Calculated properties

orthorhombic Ca3SiO in Imma (under uniaxial strain of -2.4% in the [010] direction) was studied in r2SCAN+D4, where its total energy per atom referenced to zero strain equals 5.090 meV per atom and its applied uniaxial stress (σ > 0 for tension) equals -3.365 GPa.
Cs2Sr2PBi in P4mm (+3% biaxial strain in the (100) plane) was studied in SevenNet-l3i5 (machine-learned potential), where its total energy per atom referenced to zero strain equals 8.423 meV per atom and its ⟨σ_∥⟩ (tension positive) equals 0.902 GPa.
Within r2SCAN, Al2InGa2As5 in Cm (-1.2% biaxial strain in the (010) plane) is found to have a total energy per atom referenced to zero strain of 3.291 meV per atom and a ⟨σ_∥⟩ (tension positive) of -1.862 GPa.
α-cadmium diphosphide ((001)-plane biaxial strain: +2.4%) was studied in r2SCAN, where its total energy per atom referenced to zero strain equals 8.273 meV per atom and its ⟨σ_∥⟩ (tension positive) equals 2.318 GPa.
BiTeF in P3m1 (+0.8% uniaxial strain along [11-20]) was studied in SevenNet-0+D3(BJ) (machine-learned potential) (remark: doubtful: it relaxed to a cell whose proportions differ from the given one's by over 8%), where its total energy per atom referenced to zero strain equals 0.137 meV per atom and its applied uniaxial stress (σ > 0 for tension) equals 0.219 GPa.
Within PBEsol, rhombohedral CsCu2BiCl6 in R-3 (under uniaxial strain of -3% in the [0001] direction) is found to have a total energy per atom referenced to zero strain of 0.521 meV per atom and an applied uniaxial stress (σ > 0 for tension) of -0.148 GPa.
Within r2SCAN+rVV10, monoclinic CsKCd2SPo2 in Cm ((001)-plane biaxial strain: +2.4%) is found to have a total energy per atom referenced to zero strain of 4.193 meV per atom and a ⟨σ_∥⟩ (tension positive) of 0.748 GPa.
Within PET-OMat-S (machine-learned potential), Y4Au3Li in P4/mmm (-1.2% biaxial strain in the (001) plane) is found to have a total energy per atom referenced to zero strain of 1.779 meV per atom and a ⟨σ_∥⟩ (tension positive) of -0.993 GPa.
Within r2SCAN+SOC, rhombohedral Ag3AuSe2 in R32 (under uniaxial strain of +2% in the [11-20] direction) is found to have a total energy per atom referenced to zero strain of 0.647 meV per atom and an applied uniaxial stress (σ > 0 for tension) of 0.481 GPa.
Within HSE06, tetragonal NiPtCu8 in P4/m ((001)-plane biaxial strain: -0.8%) is found to have a total energy per atom referenced to zero strain of 0.869 meV per atom and a ⟨σ_∥⟩ (tension positive) of -1.279 GPa.
rhombohedral CdGa4Bi4Te in R3m ((11-20)-plane biaxial strain: +1.5%) was studied in r2SCAN, where its total energy per atom referenced to zero strain equals 3.765 meV per atom and its ⟨σ_∥⟩ (tension positive) equals 1.221 GPa.
Within MACE-MPA-0 (machine-learned potential), tetragonal CaRuO4 in I41/a ((001)-plane biaxial strain: +1%) is found to have a total energy per atom referenced to zero strain of 0.984 meV per atom and a ⟨σ_∥⟩ (tension positive) of 1.139 GPa.
Within PET-MAD-S 1.6 (machine-learned potential), orthorhombic MgZn3O4 in Cmmm (under uniaxial strain of -0.8% in the [100] direction) is found to have a total energy per atom referenced to zero strain of 0.436 meV per atom and an applied uniaxial stress (σ > 0 for tension) of -1.836 GPa.
Ta3AlC2 MAX phase (uniaxial [0001] strain of +1.5%, laterally clamped) was studied in PET-OMAD-S (machine-learned potential), where its total energy per atom referenced to zero strain equals 3.215 meV per atom and its applied uniaxial stress (σ > 0 for tension) equals 5.207 GPa.
monoclinic Tl2Pb2S3 in C2/m ((001)-plane biaxial strain: +2%, cell clamped out of plane) was studied in r2SCAN+rVV10+SOC, where its total energy per atom referenced to zero strain equals 6.110 meV per atom and its ⟨σ_∥⟩ (tension positive) equals 1.692 GPa.
B-vanadium(V) oxide in C2/c ((010)-plane biaxial strain: +4.5%, cell clamped out of plane) was studied in r2SCAN, where its total energy per atom referenced to zero strain equals 39.14 meV per atom and its ⟨σ_∥⟩ (tension positive) equals 12.01 GPa.
triclinic CdGaAlSSe3 in P1 ((001)-plane biaxial strain: -2%) was studied in r2SCAN, where its total energy per atom referenced to zero strain equals 2.895 meV per atom and its ⟨σ_∥⟩ (tension positive) equals -0.942 GPa.
hexagonal-diamond germanium in P63/mmc (under uniaxial strain of -1.5% in the [1-100] direction) was studied in Tersoff (force field), where its total energy per atom referenced to zero strain equals 2.300 meV per atom and its applied uniaxial stress (σ > 0 for tension) equals -2.168 GPa.
trigonal Li2Ta2SeS3 in P3m1 (under uniaxial strain of +0.75% in the [1-100] direction) was studied in PBEsol, where its total energy per atom referenced to zero strain equals 0.506 meV per atom and its applied uniaxial stress (σ > 0 for tension) equals 1.363 GPa.
monoclinic Si6CSn2Ge3 in C2 ((001)-plane biaxial strain: -0.8%) was studied in SevenNet-0 (machine-learned potential), where its total energy per atom referenced to zero strain equals 0.868 meV per atom and its ⟨σ_∥⟩ (tension positive) equals -0.832 GPa.
Within r2SCAN, orthorhombic Al2B4N3P3 in C222 (under uniaxial strain of +3% in the [100] direction) is found to have a total energy per atom referenced to zero strain of 10.18 meV per atom and an applied uniaxial stress (σ > 0 for tension) of 10.95 GPa.
hexagonal diamond silicon ((11-20)-plane biaxial strain: +1%) was studied in spline MEAM (force field), where its total energy per atom referenced to zero strain equals 2.728 meV per atom and its ⟨σ_∥⟩ (tension positive) equals 2.140 GPa.
Within EDIP (force field), 4H-silicon carbide in P63mc ((10-10)-plane biaxial strain: +3%) is found to have a total energy per atom referenced to zero strain of 27.28 meV per atom and a ⟨σ_∥⟩ (tension positive) of 13.51 GPa.
rhombohedral MgCd2ZnO4 in R3m (shear strain of +1.8% between the [0001] and [11-20] directions) was studied in LDA, where its total energy per atom referenced to zero strain equals 0.196 meV per atom and its shear stress equals 0.267 GPa.